crystal & symmetry & case & functional & result \\
\hline
triclinic Cu$_{23}$MgO$_{24}$ & P$\bar{1}$ & - & r²SCAN+U & largest atomic moment 0.65 μB; magnetisation 0.00 T; lead of parallel spins over the best other order -49 meV per magnetic atom \\
Sc2BiTe & P63/mmc & no spin & r²SCAN+rVV10 & density 6.78 g/cm³; cohesive energy 4.48 eV/atom; states at Fermi level 0.655 per eV per atom \\